First-principles data

tetragonal ThMnNiGe$_{2}$ (I$\bar{4}$m2, #119) by r²SCAN -> net magnetic moment 0.8 μB/atom
NaAgSiS3 (Cc) by HSEsol -> net magnetic moment 0.0 μB/atom
cubic Mg$_{3}$NF$_{3}$ (Pm$\bar{3}$m, #221) by r²SCAN+rVV10 -> net magnetic moment 0.0 μB/atom
Fe3Ge (Pm-3m) by PBE -> formation energy -0.1 eV/atom
triclinic K$_{2}$Si$_{5}$S$_{11}$ (P1, #1) by r²SCAN+rVV10 -> volume 23 Å³/atom
orthorhombic tungstyl chloride (WO$_{2}$Cl$_{2}$) (Fmm2, #42) by r²SCAN -> volume 22 Å³/atom
tsumoite (bismuth monotelluride) by vdW-DF-cx -> depth of a free layer's highest filled level below the vacuum's 4.59 eV, step in the vacuum level across a free layer 0.00 eV, computed excess of a free layer's band gap over the crystal's 0.00 eV, net moment of a free layer 0 μB per nm², exfoliation energy 24.2 meV/Å²
LuNi2Si (Cmcm) by r²SCAN -> net magnetic moment 0.0 μB/atom
orthorhombic CsNaMnF$_{5}$ (Amm2, #38) by r²SCAN+U -> formation energy -3.0 eV/atom
rhombohedral NiCoO$_{3}$ (R3, #146), transition: Curie by r²SCAN linear response, Monte Carlo -> Curie temperature by linear response 248 K
monoclinic Ge$_{3}$O$_{4}$F$_{4}$ (Cm, #8) by r²SCAN+rVV10 -> volume 12 Å³/atom
rhombohedral bismuth iron oxide (BiFeO$_{3}$) (R3m, #160) by r²SCAN+U -> largest atomic moment 3.88 μB, magnetisation 0.00 T, lead of parallel spins over the best other order -228 meV per magnetic atom; vs experimental value: BiFeO3 (R3c): ordered moment = 3.8 μB (for Fe, approximate); BiFeO3 (rhombohedral R3c): saturation magnetisation = 0.0149 T (film, 298 K, weak ferromagnetism, maximum field 30 kOe, substrate contribution subtracted, magnetic hysteresis loop)
tetragonal BaCaTi$_{2}$N$_{4}$ (P4/nmm, #129) by r²SCAN -> volume 15 Å³/atom
rhombohedral GdTaNb$_{3}$C$_{5}$ (R3m, #160) by r²SCAN -> bulk modulus 267 GPa
hexagonal UPdGa (P$\bar{6}$2m, #189) by PBE -> density 11.77 g/cm³, energy above competing phases 57 meV/atom, cohesive energy 4.58 eV/atom, states at Fermi level 1.71 per eV per atom
Cs3NiO2(O2)2 (P-1) by r²SCAN0 -> band gap by r2SCAN0 3.47 eV
tetragonal Li$_{2}$MnO$_{2}$ (P4$_{2}$/nmc, #137), double counting: following, kelvin: 600 by PBEsol+DMFT at 600 K -> magnetic ions' share of the states at the poorer edge of the gap by DMFT, taken as 0 if there is no gap or a wide band sets it 0.0 %
cubic SrNiSi (P2$_{1}$3, #198) by r²SCAN -> formation energy -0.6 eV/atom
rhombohedral ScSbO$_{3}$ (R$\bar{3}$, #148) by optB86b-vdW -> density 4.42 g/cm³, energy above competing phases 50 meV/atom
Ruddlesden-Popper Ba$_{3}$Zr$_{2}$S$_{7}$ (I4/mmm, #139) by PBE -> net magnetic moment 0.0 μB/atom
orthorhombic Mn$_{2}$F$_{5}$ (C222$_{1}$, #20) by r²SCAN+U (remark: the magnetic order is undecided) -> largest atomic moment 4.17 μB, magnetisation 0.00 T, lead of parallel spins over the best other order 0.0 meV per magnetic atom
Rb2WO4 (C2/m) by LDA -> formation energy -2.4 eV/atom
triclinic (NS$_{2}$Cl$_{4}$)$_{2}$(SO$_{4}$) (P1, #1) by r²SCAN+D3 -> computed least direct gap 2.30 eV
Cs3Au3As2 (R-3m) by r²SCAN+rVV10 -> net magnetic moment 0.0 μB/atom
tetragonal BaXeF$_{8}$ (I$\bar{4}$, #82) by G₀W₀@r²SCAN (with r²SCAN's spin-orbit coupling added) -> computed least direct gap by G0W0 with spin-orbit coupling 6.49 eV, computed excess of the least direct gap over the band gap by G0W0 with spin-orbit coupling 0.03 eV
TiCoB3 (Cmcm) by r²SCAN -> density 5.66 g/cm³, energy above competing phases 34 meV/atom, cohesive energy 6.35 eV/atom, states at Fermi level 0.18 per eV per atom
hexagonal Ta$_{4}$Al$_{3}$ (P6/mmm, #191) by r²SCAN -> net magnetic moment 0.0 μB/atom
hexagonal LaPd$_{2}$Al$_{3}$ (P6/mmm, #191) by PBEsol -> net magnetic moment 0.0 μB/atom
monoclinic Li$_{3}$AlS$_{3}$ (C2, #5) by r²SCAN+rVV10 -> energy above competing phases 46 meV/atom, cohesive energy 3.99 eV/atom
triclinic Tl$_{2}$GeS$_{3}$ (P$\bar{1}$, #2) by r²SCAN+rVV10 -> energy given off on taking up O2 4.21 eV per molecule, mass that the first step takes up as O2 2.8 %
cubic Li$_{3}$TeF (Pm$\bar{3}$m, #221) by r²SCAN+rVV10 -> volume 15 Å³/atom
LiCoP3O9 (P21) by r²SCAN+U (remark: the magnetic order is undecided) -> largest atomic moment 2.64 μB, magnetisation 0.23 T